Computed values

compound	symmetry	method	DOS within ~0.4 eV of EF [states/eV per atom]
Ba3Ti2O6	No. 139	LDA+U	0.360